First-principles data

## chalcopyrite CuBS2
derived from r2SCAN and from AFQMC on cohesion (with the RPA's size correction) results
cohesive energy by AFQMC per volume: 0.315 eV/Å³

## Cr2N (P-31m)
PBEsol+DMFT at 600 K, paramagnetic results
mass enhancement by DMFT: 2.03
electronic heat capacity coefficient γ by DMFT, per formula unit: 20.8 mJ/(mol K²)
instantaneous local moment by DMFT: 2.24 μB
lasting local moment by DMFT: 0.89 μB
paramagnet's gap by DMFT: 0.0 eV
experimental value: band gap 0 eV (metallic, no gap)

## cubic CoSe2 (Pa-3)
r2SCAN+rVV10 results
density: 7.19 g/cm³
energy above competing phases: 5 meV/atom
cohesive energy: 3.82 eV/atom
states at Fermi level: 0.28 per eV per atom
experimental value: density 7.1618 g/cm³ (300 K)

## ordered W0.5Mo0.5CrC2 (R-3m), spin polarisation off
r2SCAN results
formation energy: 0.18 eV/atom

## Fe13Co2Rh5 (I4/mmm)
r2SCAN results
formation energy: -0.18 eV/atom

## CrOsTcO6 (R3)
r2SCAN+U results
largest atomic moment: 2.36 μB
magnetisation: 0.34 T

## cubic perovskite BaZrO3(110)
r2SCAN results
surface energy: 1.35 J/m2

## Y2Mg3P4 (P-6m2)
r2SCAN+rVV10 results
magnetic moment: 0.00 μB/atom

## Co2AlSi2 (P-3m1)
r2SCAN results
shear modulus: 113 GPa
Young's modulus: 285 GPa

## V6Fe3B (Cmcm)
r2SCAN results
density: 6.63 g/cm³
energy above competing phases: 43 meV/atom
cohesive energy: 5.05 eV/atom
states at Fermi level: 0.61 per eV per atom

## Ba3Fe2Sc2P2O5 (I4/mmm)
r2SCAN results
largest atomic moment: 2.81 μB
magnetisation: 0.00 T
lead of parallel spins over the best other order: -413 meV per magnetic atom

## LiP (P21/c)
DD-RSH-CAM results
calculated band gap: 1.54 eV